First-principles data

monolayer of MoS2, one impact of a neutral 15 eV Ar atom, incident along the normal, aimed at a point 0.1 Å from the highest Mo atom, on a line that passes 1.77 Å from S at the top and 1.80 Å from S at the top, slab at 0 K, at the moment of the greatest force on the projectile by r2SCAN molecular dynamics (remark: one trajectory, not a mean) → force F exerted on the projectile 14.5 eV/Å, distance between the projectile and the nearest S atom 2.16 Å, depth z of the projectile (z = 0 at the topmost host atom, z > 0 below) -0.98 Å, projectile kinetic energy 4.66 eV
amorphous SiO2 with 1.4 free OH per nm², one impact of a neutral 25 eV Ar atom, incident along the normal, on a line that passes 1.52 Å from O 3.6 Å below the top and 1.12 Å from O 6.3 Å below the top, slab at 0 K, at the moment of the greatest force on the projectile by r2SCAN molecular dynamics (remark: one trajectory, not a mean; a learned potential made the glass) → force F exerted on the projectile 28.1 eV/Å, distance between the projectile and the nearest Si atom 1.66 Å, depth z of the projectile (z = 0 at the topmost host atom, z > 0 below) 5.15 Å
adsorbate-free W(100), one impact of a neutral 15 eV He atom, incident along the normal, on a line that passes 1.87 Å from W at the top and 1.94 Å from W at the top, slab at 0 K, at the moment of the greatest force on the projectile by r2SCAN molecular dynamics (remark: one trajectory, not a mean) → force F exerted on the projectile 48.1 eV/Å, distance between the projectile and the nearest W atom 1.15 Å, depth z of the projectile (z = 0 at the topmost host atom, z > 0 below) 0.41 Å, projectile kinetic energy 0.51 eV
bare Pt(111), one impact of a neutral 6.8 eV Xe atom, incident at 30° from the normal, on a line that passes 1.18 Å from Pt at the top and 1.58 Å from Pt at the top, slab at 0 K, at the moment of the greatest force on the projectile by r2SCAN molecular dynamics (remark: one trajectory, not a mean) → force F exerted on the projectile 13.3 eV/Å, distance between the projectile and the nearest Pt atom 2.13 Å, depth z of the projectile (z = 0 at the topmost host atom, z > 0 below) -1.84 Å, projectile kinetic energy 2.51 eV
(0001) surface of graphite, one impact of a neutral 14 eV Ar atom, 60° off-normal incidence, aimed along a line 1.74 Å from one top-layer C atom and 1.03 Å from another, substrate temperature 0 K, at the instant of maximum force on the projectile by r2SCAN molecular dynamics (remark: one trajectory, not a mean) → force F exerted on the projectile 7.1 eV/Å, distance between the projectile and the nearest C atom 2.24 Å, depth z of the projectile (z = 0 at the topmost host atom, z > 0 below) -1.97 Å, projectile kinetic energy 10.59 eV